| crystal | space group | case | method | remark | result |
|---|---|---|---|---|---|
| clean Cu(111) | - | ordered monolayer of the thiol C7H8S (R-SH → RS* + ½ H2, R = benzyl) | optB88-vdW on rev-vdW-DF2 geometries | this kind of calculation missed its lab check; without the metal adatoms that real thiolates bind | SAM packing density with the lowest energy per adsorbate (3.64 vs 4.55 vs 5.21) 4.55 molecules/nm² |
| MoSi2 | - | (2 2 -1) surface, C11b structure, unreconstructed, vicinal to (110), second lowest-energy edge termination in PBEsol at midway chemical potentials, whose least coordinated atom is Si with 5 neighbours, stoichiometric | PBEsol | not checked against measurements | surface energy γ 2.59 J m⁻² |
| Cl-terminated Si(001)-2×1 (except at the reaction site) | - | reaction SbH3(g) → SbH2* + H* (dissociative adsorption) at the two atoms of one dimer (bare Si and bare Si), computational cell spanning 2.36 nm^2 | r2SCAN+rVV10 | this method missed its lab check on barriers | activation energy from the adsorbed state 0.44 eV; ΔE$_{TS}$ (vs. separated reactants) -0.69 eV; reverse barrier height 2.15 eV |
| dissociation of adsorbed CH$_3$NC into adsorbed CH$_2$NC and adsorbed H on the Ru/Si-terminated (110) surface of CsCl-type RuSi | - | - | harmonic transition-state theory on optB88-vdW//rev-vdW-DF2 | the same calculation in rev-vdW-DF2 missed its lab check on barriers | base-10 logarithm of the forward reaction rate constant in s⁻¹ at 200 °C -3.0; base-10 logarithm of the forward reaction rate constant in s⁻¹ at 300 °C -0.7; base-10 logarithm of the forward reaction rate constant in s⁻¹ at 400 °C 0.9; log10 of the reverse rate coefficient in s⁻¹ per surface site at 300 °C, for unit coverages of the reacting species 7.6 |
| a-SiO$_2$ with OH coverage of 4.1 nm⁻² | - | C atom (in C7H6O; bonded to H, O and C, and to O of the surface) of reacted benzaldehyde (inserted into a surface Si-O bond), adsorbed at a surface density of 0.69 × 10¹⁴ per cm² | HSE06 ΔSCF on r2SCAN+rVV10 geometries | its lab check passed, but had no case like this; one small patch, and a learned potential made the glass; the surface is metastable, as it has a lower form; other products may be lower | C 1s binding energy (referenced to the vacuum level of the adsorbate-free surface, calibrated to one measured line) 294.20 eV |
| amorphous In-Ga-Zn oxide (In:Ga:Zn = 4:1:1) | - | O atom (bonded to 3 In and 1 Zn; 2.93 Å from the defect) at interstitial H (charge -1; as H on metal; nearest metals In at 1.8 Å, In at 1.9 Å, Zn at 3.1 Å, In at 3.3 Å and Ga at 3.3 Å) | r2SCAN | such values missed their lab check; a learned potential made the glass; usually not the lowest form at this charge | ¹⁷O quadrupolar coupling constant C_Q 3.23 MHz; η (EFG) 0.81 |
| amorphous InGaZnO4 of low density (5.53 g/cm³) | - | O atom (bonded to 2 In and 1 Ga; 2.13 Å from the defect) at interstitial H (charge +1; as a hydroxyl; nearest metals In at 2.6 Å, In at 2.6 Å, In at 2.7 Å, Ga at 2.8 Å and Ga at 2.8 Å) | r2SCAN | not checked against measurements; a learned potential made the glass; includes a lasting rearrangement of the glass; without the cell's charged background, about 0.2 eV higher per unit of positive charge; with the core hole its sign may differ | initial-state O 1s binding energy relative to the average for oxygen in the defect-free film 0.28 eV; defect-induced initial-state shift in the O 1s binding energy of the same atom -0.10 eV |
| gas-phase dissociative ionization e⁻ + Al(allyl)Me2 → AlMe2⁺ + allyl + 2 e⁻ | - | - | PBE0-D3(BJ)//ωB97X-D3(BJ) | not checked against measurements | thermodynamic energy threshold E$_{thr}$ at 0 K 8.99 eV |
| adsorbed BN on Al/Sc-terminated Al$_3$Sc(111) | - | - | rev-vdW-DF2 | this method missed its lab check | formation energy relative to BH$_3$(g), NH$_3$(g) and H$_2$(g) -1.17 eV |
| MgO | Fm-3m | S on O's site, neutral, 1e20 defects/cm³ | HSE06 (partly with r2SCAN force constants) + T-matrix and Boltzmann transport | the same calculation in r2SCAN missed its lab check | mean phonon relaxation rate due to defect scattering at 2 THz 0.13 ns⁻¹; mean phonon relaxation rate due to defect scattering at 3 THz 0.86 ns⁻¹; mean phonon relaxation rate due to defect scattering at 4 THz 3.8 ns⁻¹; mean phonon relaxation rate due to defect scattering at 6 THz 64 ns⁻¹; mean phonon relaxation rate due to defect scattering at 8 THz 190 ns⁻¹; mean phonon relaxation rate due to defect scattering at 12 THz 190 ns⁻¹ |
| otherwise clean GaN(10-10) | - | band of the antisymmetric Ga-N stretch of NH bonded to three Ga (mixed with the skeletal bend at NH bonded to three Ga; one mode per cell) at the reacting site before the step H* + H* → H2(g) (at two bonded surface atoms (Ga-H and N-H)), 1.3 nm² cell | r2SCAN+rVV10 | less sure, as it couples to atoms that were held | harmonic normal-mode frequency 541 1/cm |
| N$_2$* → 2 N* on NH-precovered Ru(0001) (9.8 NH/nm²) | - | periodic surface cell of 1.02 square nanometres | rev-vdW-DF2 | this method missed its lab check on clean surfaces' barriers; the layer rearranges into a higher form than its reference, and a lower one may exist; the barrier may be too high, as the path starts above the reactants' lowest state | forward barrier E$_a$,fwd, referenced to the adsorbed reactant 2.48 eV |